{"compound": "thallium nickel indium fluoride (TlNiInF6)", "space_group": "P312, No. 149", "method": "r²SCAN+U", "Weiss constant θ [K]": -0.99}
{"compound": "cesium copper cobalt bromide (CsCuCoBr5)", "space_group": "P-1, No. 2", "method": "r²SCAN+U+rVV10", "Weiss constant θ [K]": -58}
{"compound": "cesium manganese bromide (CsMnBr3)", "space_group": "P63/mmc, No. 194", "method": "r²SCAN+U+rVV10", "Weiss constant θ [K]": -105, "experiment": "Curie-Weiss temperature = -167 K (CsNiCl3 type, from 195 to 297 K data, magnetic susceptibility)"}
{"compound": "V2P4S13", "space_group": "P-1", "method": "r²SCAN+rVV10", "Weiss constant θ [K]": 46}
{"compound": "bismuth cobalt oxide (Bi11Co2O20)", "space_group": "P1, No. 1", "method": "r2SCAN", "Weiss constant θ [K]": -475}
{"compound": "Ag2FeI4", "space_group": "I-42m", "method": "r²SCAN+U+rVV10", "Weiss constant θ [K]": -8.3}
{"compound": "MoOSeCl7", "space_group": "P-1, No. 2", "method": "r²SCAN+U+rVV10", "Weiss constant θ [K]": -1.2}
{"compound": "Y4CuAl intermetallic", "space_group": "C2/c, No. 15", "method": "r2SCAN", "Weiss constant θ [K]": 97}